First-principles data

When MoSi$_2$ (space group Pnma) is calculated with DFT-LDA, the density of electronic states g(E) within roughly 0.4 eV on either side of the Fermi level is 0.109 states/eV per atom.